First-principles data

[HSE06 ΔSCF on r2SCAN+rVV10 geometries] aminated monoclinic HfO2(001) (bridging NH2: 3.8 nm⁻², bridging OH: 3.8 nm⁻²), F atom (bonded to Hf of the surface; accepting an H bond from N; one of 2 alike) of reacted XeF2 (split into Xe (with no bond to the surface) and 2 × F (on Hf)), surface concentration Γ = 0.95 nm⁻² (remark: its lab check passed, but had no case like this; the surface is metastable, as it has a lower form; other products may be lower): core-level F 1s binding energy (from the vacuum level of the adsorbate-free surface, calibrated to one measured line) = 687.66 eV
[r2SCAN ΔSCF on r2SCAN+rVV10 geometries] bare TiO2 anatase (101) surface, F atom (bonded to N; one of 3 alike) of intact adsorbed NF3, surface concentration Γ = 0.86 nm⁻² (remark: its lab check passed, but had no case like this; at best metastable, as a reacted form is lower; less sure, as electrons probably drifted into a level that the hole pulls down): core-level F 1s binding energy (from the vacuum level of the adsorbate-free surface, calibrated to one measured line) = 693.95 eV
[PBEsol ΔSCF on r2SCAN+rVV10 geometries] hydroxylated monoclinic ZrO2(-111), with 4.5 bridging OH per nm², F atom (bonded to Si; accepting an H bond from O) of intact adsorbed SiF4, coverage 0.75 per nm² (remark: its lab check passed, but had no case like this; a bond of the surface opens): core-level F 1s binding energy (from the vacuum level of the adsorbate-free surface, calibrated to one measured line) = 690.05 eV